DFT results

Q: What does HSE06 give for neutral Cd_Te (site 1 of 6) in monoclinic cadmium mercury zinc telluride Cd3Hg2ZnTe6 in Pm, no. 6 (24-atom cell)?
A: The calculated largest energy gap near the Fermi level is 0.501 eV and the calculated electronic gap between occupied and empty levels is 0.501 eV.

Task: estimate the r2SCAN result for AgPb2ClBr4 in C2/m.
Answer: calculated largest energy gap near the Fermi level 2.385 eV and calculated electronic gap between occupied and empty levels 2.385 eV

Q: What does HSE06 give for S_I in orthorhombic Sr2OI2 in Ibam, no. 72 (1 in 12)?
A: The calculated largest energy gap near the Fermi level is 2.306 eV, the calculated electronic gap between occupied and empty levels is 1.973 eV, the total spin magnetic moment of the cell is 1 μ_B and the largest atomic spin magnetic moment is 0.671 μ_B.

Experiment gives FeSi2 (Cmce) a band gap of 0.85 eV (orthorhombic β, 298 K, direct).
Task: estimate the r2SCANh result for orthorhombic iron disilicide.
Answer: calculated largest energy gap near the Fermi level 1.530 eV and calculated electronic gap between occupied and empty levels 1.530 eV

Q: What does DD-r2SCANH give for neutral Se_Sn in orthorhombic radium silver tin selenide RaAg2SnSe4 in I222, no. 23 (32-atom cell)?
A: The calculated largest energy gap near the Fermi level is 1.489 eV and the calculated electronic gap between occupied and empty levels is 1.489 eV.

Task: estimate the N12-SX result for a nanosheet of Mg2SeI2.
Answer: calculated largest energy gap near the Fermi level 3.579 eV and calculated electronic gap between occupied and empty levels 3.579 eV

Task: estimate the PBEsol result for S_Br in rhombohedral cesium thallium bromide CsTlBr2 in R-3m, no. 166 (1 in 14).
Answer: calculated largest energy gap near the Fermi level 2.509 eV and calculated electronic gap between occupied and empty levels 0.000 eV

Q: What does DD-RSH-CAM give for In_Ga (site 3 of 7) in trigonal ordered Ga0.875Al0.125Te0.25Se0.75 in P3m1, no. 156 (1 in 28)?
A: The calculated largest energy gap near the Fermi level is 1.708 eV and the calculated electronic gap between occupied and empty levels is 1.708 eV.

Q: What does HSE06 give for orthorhombic thallium lead bromide TlPbBr3 in Cmcm, no. 63?
A: The calculated largest energy gap near the Fermi level is 3.285 eV and the calculated electronic gap between occupied and empty levels is 3.285 eV.

Q: What does AM05 give for tetragonal barium tungstate?
A: The calculated largest energy gap near the Fermi level is 4.851 eV and the calculated electronic gap between occupied and empty levels is 4.851 eV.

Task: estimate the HSE06 result for neutral Va_Zn (site 6 of 6) in monoclinic Zn3S2Se in Pm, no. 6 (24-atom cell).
Answer: calculated largest energy gap near the Fermi level 2.863 eV and calculated electronic gap between occupied and empty levels 0.000 eV

Q: What does r2SCAN give for Mg_Cd in perovskite cesium cadmium fluoride (1 in 7)?
A: The calculated largest energy gap near the Fermi level is 4.391 eV and the calculated electronic gap between occupied and empty levels is 4.391 eV.

As measured, Ge0.6Si0.4 (alloy, amorphous) has an optical gap of 1.53 eV (film, hydrogenated (about 10 at.% H), E04 gap (absorption 10^4 cm-1), photothermal deflection spectroscopy).
Task: estimate the r2SCAN result for In_Ge (site 1 of 3) in monoclinic ordered Ge0.6Si0.4 in C2/c, no. 15 (1 in 18).
Answer: calculated largest energy gap near the Fermi level 0.520 eV and calculated electronic gap between occupied and empty levels 0.000 eV

Q: What does HSE06 give for Ag_Ge in tetragonal Zr3GeO8 in I-42m, no. 121 (1 in 4)?
A: The calculated largest energy gap near the Fermi level is 2.509 eV, the calculated electronic gap between occupied and empty levels is 2.233 eV, the total spin magnetic moment of the cell is 1 μ_B and the largest atomic spin magnetic moment is 0.597 μ_B.

In experiments on undoped PtS (tetragonal, B17, P42/mmc), the optical gap is 0.8 eV (polycrystal).
Q: What does HSE06 give for Mo_Pt in cooperite (platinum(II) sulfide) (12.5% Mo)?
A: The calculated largest energy gap near the Fermi level is 0.585 eV, the calculated electronic gap between occupied and empty levels is 0.585 eV, the total spin magnetic moment of the cell is 4 μ_B and the largest atomic spin magnetic moment is 2.697 μ_B.

Q: What does HSE06 give for neutral Rh_Te in a sheet of GeRhTe3 (30-atom cell) (remark: doubtful: a missing or small moment may come from starting with too little spin, or none)?
A: The calculated largest energy gap near the Fermi level is 1.160 eV and the calculated electronic gap between occupied and empty levels is 0.000 eV.